| Compound | Space group | System | Method | Remark | Result |
|---|---|---|---|---|---|
| ordered In₀.₅Ga₀.₅P₀.₅As₀.₅ | P1, No. 1 | neutral As vacancy defect (site 3 of 3), 24-site supercell | PBE+D3(BJ) | doubtful | net spin magnetization integrated over the cell 0.203 μ_B; largest local magnetic moment (spin contribution) 0.072 μ_B |
| GaTe | - | As substituting for Te in a sheet, 1 in 18 | DFT (PBEsol) | doubtful: the moment doesn't fit the electron count, so bands are partly filled on this k-mesh | net spin magnetization integrated over the cell 0.500 μ_B; largest local magnetic moment (spin contribution) 0.062 μ_B |
| YLuSi₂O₇ | C2, No. 5 | N dopant on an O site (site 3 of 4), 14.3% N substitution | revPBE | - | net spin magnetization integrated over the cell 1 μ_B; largest local magnetic moment (spin contribution) 0.659 μ_B |
| columbite-type SnO₂ | - | Ga dopant on a Sn site, sublattice concentration 1/8 | BLYP | - | net spin magnetization integrated over the cell 1 μ_B; largest local magnetic moment (spin contribution) 0.259 μ_B |
| Al₃P₂As | P1, No. 1 | neutral interstitial Al, 24-site supercell | HSE06+D3(BJ) | doubtful | net spin magnetization integrated over the cell 0.000 μ_B; largest local magnetic moment (spin contribution) 0.000 μ_B |
| BaSnO₃ | Cmmm, No. 65 | neutral Ba vacancy defect, 30-atom supercell at -1.2% (110) epitaxial strain | r2SCAN meta-GGA | - | net spin magnetization integrated over the cell 2 μ_B; largest local magnetic moment (spin contribution) 0.134 μ_B |
| CdHg₂SeTe₂ | P3m1, No. 156 | Sb dopant on a Se site, sublattice concentration 1/4 | r2SCAN meta-GGA | doubtful | net spin magnetization integrated over the cell 0.334 μ_B; largest local magnetic moment (spin contribution) 0.041 μ_B |
| Zn15P2S13 | P1 | close pair | DFT (PBE) | doubtful | net spin magnetization integrated over the cell 0.109 μ_B; largest local magnetic moment (spin contribution) 0.020 μ_B; binding energy E_b of the defect pair (negative for attraction) -0.517 eV |
| ScInO3 | R-3 | Ti substituting for Sc, 25% Ti | DFT (PBE) | doubtful: the moment doesn't fit the electron count, so bands are partly filled on this k-mesh | net spin magnetization integrated over the cell 0.756 μ_B; largest local magnetic moment (spin contribution) 0.393 μ_B |
| CsCuO2 | Cmcm | Zn substituting for Cu, 12.5% Zn | DFT (PBEsol) | - | net spin magnetization integrated over the cell 1 μ_B; largest local magnetic moment (spin contribution) 0.196 μ_B |
| La₅YO₉ | P3m1, No. 156 | neutral La vacancy defect (site 2 of 5), 45-site supercell | DFT (PBE) | - | net spin magnetization integrated over the cell 3 μ_B; largest local magnetic moment (spin contribution) 0.244 μ_B |
| Fe3Al | Fm-3m | In substituting for Al, 1 in 8 | r2SCAN meta-GGA | - | net spin magnetization integrated over the cell 57.03 μ_B; largest local magnetic moment (spin contribution) 2.547 μ_B |